Simulation summary

Compound & Space group & Theory & Result & experiment \\
\hline
trigonal LiMgCl$_{3}$ & #162 & r²SCAN+rVV10 & D$_{calc}$ 2.05 g/cm³; E$_{hull}$ (compound itself excluded from the hull) 80 meV atom⁻¹; E$_{coh}$ per atom 3.58 eV atom⁻¹ & - \\
rhombohedral Al$_{4}$C$_{3}$ & - & r²SCAN & D$_{calc}$ 2.98 g/cm³; E$_{hull}$ (compound itself excluded from the hull) -220 meV atom⁻¹; E$_{coh}$ per atom 5.54 eV atom⁻¹ & density 2.99 g/cm³ (hexagonal) \\
tetragonal SrAl$_{6}$ & #136 & GGA-PBEsol & D$_{calc}$ 2.96 g/cm³; Fermi-level density of states 0.32 per eV per atom & - \\
VW & Cmmm & r²SCAN+rVV10 & D$_{calc}$ 13.46 g/cm³; E$_{coh}$ per atom 6.73 eV atom⁻¹; Fermi-level density of states 0.92 per eV per atom & - \\